SnS-type monolayer of SnS at the transition state of uniform polarization reversal, doped by two symmetric gates, carriers at 300 K, atoms held fixed | DFT (PBEsol) (remark: not checked against measurements) | electronic free energy relative to its polar form with 10×10¹³ holes per cm²: -1.83 meV per 4-atom cell | electronic free energy relative to its polar form with 3×10¹³ holes per cm²: 0.17 meV per 4-atom cell | electronic free energy relative to its polar form with 1×10¹³ holes per cm²: 1.29 meV per 4-atom cell | electronic free energy relative to its polar form with no carriers: 1.98 meV per 4-atom cell | electronic free energy relative to its polar form with 1×10¹³ electrons per cm²: 1.35 meV per 4-atom cell | electronic free energy relative to its polar form with 3×10¹³ electrons per cm²: 1.59 meV per 4-atom cell
clean ruthenium (0001) surface, reaction SiMe2(C2H4CF3)(NMe2) → C7H15F3NSi* + H* (by C-H scission; SiMe2(C2H4CF3)(NMe2) = (dimethylamino)dimethyl(3,3,3-trifluoropropyl)silane), 1.01 nm² periodic slab, gas held at 10 Pa | transition-state theory on optB88-vdW//r2SCAN+rVV10 (remark: r2SCAN+rVV10 missed its lab check on sticking probabilities; assumes that the H is carried off; crowded by its periodic images) | log10(r_net / s⁻¹) per site at 150 °C, competing reactions neglected: 4.3 | log10(r_net / s⁻¹) per site at 250 °C, competing reactions neglected: 4.2 | log10(r_net / s⁻¹) per site at 350 °C, competing reactions neglected: 4.0 | log10(r_net / s⁻¹) per site at 450 °C, competing reactions neglected: 3.4
3C-SiC, Er at the C position, charge state +3, off-site Er (interstitial–vacancy-like), free-carrier scattering neglected, defect concentration 1×10²⁰ cm⁻³ | PBEsol (partly with r2SCAN force constants) + T-matrix and Boltzmann transport (remark: the same calculation in r2SCAN missed its lab check on dopants that give free carriers; may not be converged in the phonon mesh; from a small supercell, whose images affect the defect strongly) | phonon thermal conductivity at 300 K with the defect's mass mismatch but unchanged force constants: 160 W/m·K
gaseous B(SMe)3, name: tris(methanethiolato)borane | CCSD(T)//ωB97X-D3(BJ) (remark: not checked against measurements; the ion is at best metastable) | adiabatic electron affinity EA_ad: -0.28 eV | vertical detachment energy (VDE) of the anion: 0.83 eV
Re substituting for Mo at the Σ9 (114)[1-10] symmetric tilt grain boundary in bcc Mo, areal density of 1 Re per 0.21 nm² of interface, extension normal to the interface at 0 K, in-plane cell vectors frozen, 36-site bicrystal, minimum width 4.5 Å, interfaces 14 Å apart, strain relative to the Re-free bicrystal length, tensile stress positive | r2SCAN meta-GGA | normal stress under 0% tensile strain: 1.2 GPa | normal stress under 3% tensile strain: 11.4 GPa | normal stress under 6% tensile strain: 19.8 GPa | normal stress under 9% tensile strain: 26.2 GPa | normal stress under 12% tensile strain: 30.6 GPa | normal stress under 13.5% tensile strain: 31.9 GPa
In-Ga-Zn oxide (amorphous, 1:2:1 metal atomic ratio), O atom (bonded to 2 In, 1 Ga and 1 Zn; 2.81 Å from the defect) at an O vacancy holding one H (charge +1; as H on metal; the missing O was bonded to 1 In, 1 Ga and 1 Zn; nearest metals Ga at 1.8 Å, In at 2.1 Å, Zn at 2.5 Å, Ga at 2.8 Å and Zn at 3.4 Å) | HSE06 on r2SCAN geometries (remark: such values missed their lab check; a learned potential made the glass) | ¹⁷O QCC (C_Q): -2.17 MHz
gas-phase dissociation 2-C5F8 → CF3CCCF2 + CF3, parent molecule: octafluoro-2-pentyne | ωB97M-V//ωB97X-D3(BJ) (remark: not checked against measurements) | bond strength (BDE, 0 K): 3.62 eV
Si(110) surface with all other surface sites capped by H, reaction SiH4(g) → SiH3* + H* (dissociative adsorption) at two bonded surface atoms (bare Ge and bare Ge), 1.25 nm² simulation cell | RPBE//r2SCAN+rVV10 (remark: r2SCAN+rVV10 missed its lab check on barriers) | activation barrier relative to the adsorbed state: 0.77 eV | ΔE_TS with reactants at infinite separation as reference: 0.96 eV | E_a,rev: 1.89 eV | ΔE‡_overall, largest rise from any state to a subsequent one: 0.96 eV
planar-constrained hexagonal h-AlN with 25% of the cations replaced by Ca and 25% by Zr, zero pressure, one Al₂₄Ca₁₂Zr₁₂N₄₈ SQS | r2SCAN+rVV10 | effective coordination of N atoms: 3.9 | average bond length l_av of N: 2.055 Å
bare NiAl (110) substrate, I atom (bonded to 2 Ni of the surface; one of 2 alike) of intact adsorbed SiH2I2, surface concentration Γ = 1.08 nm⁻² | RPBE ΔSCF on r2SCAN+rVV10 geometries (remark: not checked against measurements; partly dissociated, with a bond stretched by over 18%) | I 3d5/2 core-electron binding energy shift (ΔCEBE) relative to I bound to Si in an isolated SiH₂I₂ molecule once the adsorbate-free substrate's work function is added: -1.92 eV
slab model of the monoclinic ZrO₂ (111) surface (P21/c, free-standing, 6 cation layers), adsorbate-free | r2SCAN+rVV10 (remark: not checked against measurements) | mean metal–ligand bond distance ⟨d⟩ in metal layer 1 numbered from the surface and averaged over the two faces: 2.115 Å | mean metal–ligand bond distance ⟨d⟩ in metal layer 2 numbered from the surface and averaged over the two faces: 2.139 Å | mean metal–ligand bond distance ⟨d⟩ in metal layer 3 numbered from the surface and averaged over the two faces: 2.141 Å
one H₂O molecule on a suspended pristine bilayer of hexagonal SiO₂ | RPBE-D3(0) on r2SCAN+rVV10 geometries (remark: r2SCAN+rVV10 missed its lab check on the few such cases measured) | physical adsorption energy (negative = energetically favorable): -0.167 eV | relative energy ΔE at the minimum within the pore (free-gas reference): -0.21 eV
reaction RhBr(CO)₃(g) → Rh(CO)₃(g) + Br(g) | r2SCAN-D4//ωB97X-D3(BJ) (remark: not checked against measurements) | bond strength (BDE, 0 K): 3.22 eV
Pca2_1 Hf₀.₅Zr₀.₅O₂ (001) slab in vacuum (6 cation layers), polar along c, alternating Hf/Zr cation planes, 26 Å² surface cell with 1 NH₃ added per face, faces named after the polarization direction as cut | r2SCAN on r2SCAN+rVV10 geometries (remark: not checked against measurements) | energy of the parent bulk crystal relative to the bulk monoclinic (P21/c) phase: 55.3 meV per cation
iPr-dad adsorbed on Ni/Si-terminated NiSi(111), iPr-dad: 1,4-diisopropyl-1,4-diazabutadiene | detailed balance with unit sticking on rev-vdW-DF2 (remark: this method missed its lab check on binding energies; the surface itself rearranges) | log10(k_des/s⁻¹) at 200 °C: -15.9 | log10(k_des/s⁻¹) at 300 °C: -9.5 | log10(k_des/s⁻¹) at 400 °C: -5.1
RhF₅ + HF abstraction channel of the gas-phase H + RhF₆ reaction | PW6B95-D3(BJ)//ωB97X-D3(BJ) (remark: the same calculation in ωB97M-V missed its lab check on transition metals' reaction enthalpies) | heat of reaction ΔH at 298 K: -387.6 kJ mol⁻¹
Cu (Fm3̄m, no. 225), substitutional-interstitial W-H pair (W on the Cu site), periodic simulation cell of 108 sites | RPBE on rescaled r2SCAN geometries (remark: not checked against measurements; only an order of magnitude, with no vibrational entropy) | log₁₀ K_pair at 100 °C (dilute-limit equilibrium ratio of pair concentration to the product of isolated-solute concentrations, all per host atom): 3.5 | log₁₀ K_pair at 400 °C (dilute-limit equilibrium ratio of pair concentration to the product of isolated-solute concentrations, all per host atom): 2.4
an adlayer of iPr-dad on Al/Co-terminated CoAl(110), 1.6 nm² cell, iPr-dad: 1,4-diisopropyl-1,4-diazabutadiene | rev-vdW-DF2 (remark: not checked against measurements) | average E_ads at 0.6 adsorbates/nm², negative for exothermic adsorption: -3.12 eV | average E_ads at 1.3 adsorbates/nm², negative for exothermic adsorption: -3.16 eV | average E_ads at 1.9 adsorbates/nm², negative for exothermic adsorption: -2.75 eV
clean tungsten (110) surface, reaction [C2H5S]* + HfCl4 → Cl* + [C2H5S]HfCl3* at a full inhibitor layer of ethanethiol (bound by EtSH → C2H5S* + ½ H2; 6.1 per nm²), less one molecule per cell,, 1.48 nm² periodic slab, gas held at 10 Pa | transition-state theory on r2SCAN+rVV10 (remark: not checked against measurements; from a constrained structure, not a true saddle; the product can fall back, so it assumes a further step that takes 1 s; the separated products may be too high; the top may be a constrained point on the way into the layer; with estimated vibrations) | log10(r_net / s⁻¹) per site at 150 °C, competing reactions neglected: -0.3 | log10(r_net / s⁻¹) per site at 250 °C, competing reactions neglected: -0.5 | log10(r_net / s⁻¹) per site at 350 °C, competing reactions neglected: -2.2
Y-doped tetragonal (P42/nmc) HfO₂ with Y on 6.25% of cation sites and compensating vacancies on 1.56% of O sites, epitaxially strained to the (111) plane of the polar phase at 0% biaxial strain, in its own lowest-energy orientation, single Hf₃₀Y₂O₆₃ SQS | DFT (PBEsol) (remark: the same calculation in r2SCAN+rVV10 missed its lab check; the tetragonal cell is distorted, and is tetragonal only on average) | average low-frequency dielectric constant at constant strain: 47.9 | static ε^S_33 in the film frame, fourfold axis at ~55° to the film normal: 40.7 | lowest principal static dielectric constant at constant strain: 20.5 | middle eigenvalue of the static dielectric tensor at fixed strain: 45.3 | largest eigenvalue of the static dielectric tensor at fixed strain: 78.0
Si, pair made of a S substitutional and Cl at an interstitial site (S(Si)–Clᵢ), charge 0, spin 1/2, about Cs symmetry, nucleus: Si with 3 Si at 2.30 to 2.31 Å, with the most spin | r2SCAN on HSE06 geometries (remark: the isotropic part lacks core polarization) | A_iso(²⁹Si): -127 MHz | ²⁹Si anisotropic HFCC A_aniso (A∥ = A_iso + 2A_aniso): -51.3 MHz
In2 Li1 Rh1 (Fm3̄m, no. 225) | r2SCAN meta-GGA (remark: not checked against measurements) | open-sheet share of the Fermi surface area: 84 % | closed hole pocket share of the Fermi surface area: 16 %
low-density non-crystalline InGaZnO₄ (mass density 5.24 g/cm³), O atom (bonded to 2 In and 1 Ga; 3.13 Å from the defect) at an O vacancy holding one H (charge -1; as H on metal; the missing O was bonded to 2 In and 2 Zn; nearest metals Zn at 2.1 Å, In at 2.2 Å, In at 2.3 Å, Zn at 2.3 Å and Ga at 3.4 Å) | HSE06 on r2SCAN geometries (remark: such values missed their lab check; a learned potential made the glass; it may ionize in a larger cell; metals trap two of the electrons, and in HSE06 such forms are almost never as stable as charge +1) | ¹⁷O QCC (C_Q): 4.97 MHz
antimonselite (Sb₂Se₃), P dopant on a Sb site (PSb), Wyckoff 4c, CN = 6 (Se), d_avg = 2.95 Å | HSE06 hybrid DFT (remark: a further charge may be stable) | most positive stable charge state: 2 e